First-principles data

Crystal  Space group  Case  Theory  Remark  Result  measured
ZnZrP2O8  I-4m2, #119  -  DFT-r2SCAN  -  shear modulus G 76 GPa; Young's modulus of elasticity 200 GPa  -
ThAl2CaO6  Pmn2_1, #31  -  DFT-r2SCAN  -  E_form -3.6 eV/atom  -
BeGeN2  Pbam, #55  -  DFT-HSE06  -  smallest HSE06 direct gap between the first and second conduction bands near the band edge (up to 5 eV) 1.32 eV  -
Ho2OCl3  C2/m, #12  -  HSE06 with spin-orbit coupling where it matters, at 300 K  without spin-orbit coupling  electron density-of-states effective mass (HSE06) 2.82 m_e  -
CdTb2Te4  Fd-3m, #227  -  DFT-r2SCAN  4f moments left out  net magnetization 0.0 Bohr magnetons per atom  -
AuNi3N  Pm-3m, #221  -  DFT-r2SCAN  -  atomic volume 11 A^3/atom  -
Hf2BN  Cmcm, #63  -  DFT-r2SCAN  -  elongation of the equilibrium morphology 1.01; flatness of the Wulff construction 1.18; dominant facet family's share of the equilibrium crystal shape (ECS) area 53 %; mean specific surface energy of the Wulff polyhedron 2.04 J m-2; 5 nm particle formation energy -1.128 eV/atom; sphericity of the Wulff shape 0.87  -
Ga7In7Ag13TlO28  P3, #143  -  HSEsol  -  atomic volume 13 A^3/atom  -
Mg5Zn2O7  C2/m  (10-2) surface  DFT-r2SCAN  -  E_surf 1.0 J m-2  -
Ba3O8  P-1, #2  -  DFT-r2SCAN  -  largest local moment 0.55 μB; magnetization 0.00 T; energy advantage of parallel spin alignment over the best alternative arrangement -2.3 meV per magnetic atom  -
MgTm6S8(100) slab  Fm-3m, #225  -  DFT-r2SCAN  -  r2SCAN energy change on adsorption of H2 without dissociation -0.14 eV  -
Li3Ni6Cu3Si4  F-43m  -  DFT-r2SCAN  -  theoretical density 6.56 g/cm3; energy relative to the most stable decomposition products 26 meV/atom; cohesive energy of the solid 4.31 eV/atom; total DOS at the Fermi energy 0.34 per eV per atom  -
GaPt2Er(10-13) slab  P6_3/mmc, #194  -  DFT-r2SCAN  -  E_vac − E_F 4.0 eV  -
stannic selenide (SnSe2)  I-42d, #122  -  r2SCAN+rVV10  -  E_form -0.4 eV/atom  SnSe2 (P-3m1): formation enthalpy = -125 kJ/mol (298 K)
HgSbAs  R3m  -  r2SCAN+D4  -  net magnetization 0.0 Bohr magnetons per atom  -
Co5Si3  P6_3/mcm, #193  -  DFT-r2SCAN  -  E_form -0.3 eV/atom  -